At the RPBE level, CsCl-prototype IrAl as a perfect lattice (tension normal to (112) at 0 K, lateral lattice fixed, no shear, smallest cell so no slip is possible, tensile stress positive) shows a normal stress (at 30% strain) of 29.6 GPa, a normal stress (at 33% strain) of 29.5 GPa and a normal stress (at 36% strain) of 29.3 GPa.